With CCSD(T)//ωB97X-D3(BJ), we obtain for cleavage of the Mo(CO)2–CO bond in gas-phase Mo(CO)3 (remark: not checked against measurements; a ground state's spin is unsure) a bond dissociation energy at 0 K of 2.56 eV.
With r²SCAN-D4//ωB97X-D3(BJ), we obtain for the gas-phase dissociation Mo(NtBu)2Cl → Mo(NtBu)2 + Cl (remark: not checked against measurements; a ground state's spin is unsure) a bond dissociation energy at 0 K of 4.82 eV.
With B2GP-PLYP-D3(BJ)//ωB97X-D3(BJ), we obtain for the gas-phase dissociation Si(OMe)3(OPh) → Si(OMe)3 + OPh (remark: not checked against measurements; spin-contaminated) a bond dissociation energy at 0 K of 4.75 eV.
With r²SCAN-D4//ωB97X-D3(BJ), we obtain for the gas-phase dissociation 1,3,5-C6H3F3 → C6H3F2 (SMILES Fc1c[c]cc(F)c1) + F (parent molecule: 1,3,5-trifluorobenzene) (remark: not checked against measurements) a bond dissociation energy at 0 K of 5.28 eV.
Calculations on cleavage of the InH3–NH3 bond in gas-phase InH3(NH3) with B2GP-PLYP-D3(BJ)//ωB97X-D3(BJ) (remark: not checked against measurements) yield a bond dissociation energy at 0 K of 0.72 eV.
With PBE0-D3(BJ)//ωB97X-D3(BJ), we obtain for the gas-phase dissociation SnH3(OSiMe3) → SnH2(OSiMe3) + H (remark: not checked against measurements) a bond dissociation energy at 0 K of 3.02 eV.
Calculations on the gas-phase dissociation YHEt2 → YEt2 + H with CCSD(T)//ωB97X-D3(BJ) (remark: not checked against measurements) yield a bond dissociation energy at 0 K of 3.14 eV.
With B2GP-PLYP-D3(BJ)//ωB97X-D3(BJ), we obtain for the gas-phase dissociation GeMe3(NC4H8) → GeMe2(NC4H8) + CH3 (ligand: pyrrolidino) (remark: not checked against measurements) a bond dissociation energy at 0 K of 3.26 eV.
With ωB97M-V//ωB97X-D3(BJ), we obtain for the gas-phase dissociation AlF3(OMe2) → AlF2(OMe2) + F (remark: not checked against measurements) a bond dissociation energy at 0 K of 7.19 eV.
Calculations on the gas-phase dissociation HfEt(NMe2)3 → Hf(NMe2)3 + C2H5 with PBE0-D3(BJ)//ωB97X-D3(BJ) (remark: not checked against measurements) yield a bond dissociation energy at 0 K of 3.09 eV.
With ωB97M-V//ωB97X-D3(BJ), we obtain for the gas-phase dissociation GeCl2(OEt) → GeCl2 + OEt (remark: not checked against measurements; a structure keeps a stray imaginary mode) a bond dissociation energy at 0 K of 1.59 eV.
Calculations on the gas-phase dissociation MoO(acac) → Mo(acac) + O (acac: acetylacetonato) with B2GP-PLYP-D3(BJ)//ωB97X-D3(BJ) (remark: not checked against measurements; a ground state's spin is unsure) yield a bond dissociation energy at 0 K of 7.50 eV.
With B2GP-PLYP-D3(BJ)//ωB97X-D3(BJ), we obtain for the gas-phase dissociation MoCl(PMe3) → Mo(PMe3) + Cl (remark: not checked against measurements; a ground state's spin is unsure) a bond dissociation energy at 0 K of 5.09 eV.
Calculations on the gas-phase dissociation InHEt → InH + C2H5 with ωB97M-V//ωB97X-D3(BJ) (remark: not checked against measurements) yield a bond dissociation energy at 0 K of 0.92 eV.
Calculations on the vapor-phase elimination of atomic Cl from GeCl2I2 to give GeClI2 with CCSD(T)//ωB97X-D3(BJ) (remark: not checked against measurements) yield a bond dissociation energy at 0 K of 3.60 eV.
Calculations on the vapor-phase elimination of atomic H from SiH2I2 to give SiHI2 with PBE0-D3(BJ)//ωB97X-D3(BJ) (remark: not checked against measurements) yield a bond dissociation energy at 0 K of 3.47 eV.
Calculations on the gas-phase dissociation IrCp(CO)(NH3) → IrCp(NH3) + CO with r²SCAN-D4//ωB97X-D3(BJ) (remark: not checked against measurements) yield a bond dissociation energy at 0 K of 3.14 eV.
With ωB97M-V//ωB97X-D3(BJ), we obtain for cleavage of the Co(SiH3)(CO)2–CO bond in gas-phase Co(SiH3)(CO)3 (remark: not checked against measurements; far from the other functionals; the double hybrid and the other functionals disagree; a ground state's spin is unsure) a bond dissociation energy at 0 K of 1.14 eV.
With B2GP-PLYP-D3(BJ)//ωB97X-D3(BJ), we obtain for the vapor-phase elimination of atomic O from IrO2 to give IrO (remark: not checked against measurements; includes a large, rough spin-orbit shift; a ground state's spin is unsure) a bond dissociation energy at 0 K of 5.77 eV.
With PBE0-D3(BJ)//ωB97X-D3(BJ), we obtain for the gas-phase dissociation Al(C5Me5)Me → Al(C5Me5) + CH3 (remark: not checked against measurements) a bond dissociation energy at 0 K of 1.18 eV.
Calculations on the gas-phase dissociation borazine → H5B3N3 (SMILES [B]1NBNBN1) + H with r²SCAN-D4//ωB97X-D3(BJ) (remark: not checked against measurements) yield a bond dissociation energy at 0 K of 4.37 eV.
Calculations on the gas-phase dissociation GeMe3(NCO) → GeMe2(NCO) + CH3 with ωB97M-V//ωB97X-D3(BJ) (remark: not checked against measurements) yield a bond dissociation energy at 0 K of 3.42 eV.
Calculations on the gas-phase dissociation Sn(NEtMe)3 → Sn(NEtMe)2 + NEtMe with r²SCAN-D4//ωB97X-D3(BJ) (remark: not checked against measurements) yield a bond dissociation energy at 0 K of 0.76 eV.
With ωB97M-V//ωB97X-D3(BJ), we obtain for the gas-phase dissociation BMeF2 → BF2 + CH3 (remark: not checked against measurements) a bond dissociation energy at 0 K of 4.77 eV.